{"formula": "β-BBO (BaB2O4)", "xc": "r²SCAN", "remark": "signs depend on the cell's orientation", "SHG tensor component d22 [pm/V]": -2.46, "SHG tensor component d33 [pm/V]": -0.07, "SHG tensor component d31 [pm/V]": 0.04}
{"formula": "YAgTeSe", "sg": "P21, No. 4", "xc": "r²SCAN", "remark": "signs depend on the cell's orientation", "SHG tensor component d22 [pm/V]": -51.5, "SHG tensor component d16 [pm/V]": 19.7, "SHG tensor component d23 [pm/V]": -15.6, "SHG tensor component d14 [pm/V]": 2.12}